(111) face of bare copper, ordered monolayer of the amine C4H11N (R-NH2 → RNH2*, R = butyl), Γ = 4.55 molecules nm⁻², 1/cell
functional: r²SCAN+rVV10 on rev-vdW-DF2 geometries
remark: this kind of calculation missed its lab check; such changes were mostly too negative
change in work function on coating: -2.90 eV